Simulation summary

formula; system; theory; remark; dispersion (1 s.d.) of gallium 2p core-level shifts among the 15 such sites occupied by gallium [eV]
low-density amorphous InGaZnO4 (5.24 g/cm³); "nearest metal to an H on metal at an O vacancy holding one H (charge -1; with two electrons trapped on metals)"; HSE06 ΔSCF on r2SCAN geometries; "not checked against measurements; a learned potential made the glass; some sites may ionize in a larger cell; some sites include a lasting rearrangement of the glass; most sites are probably less stable than at charge +1"; 0.30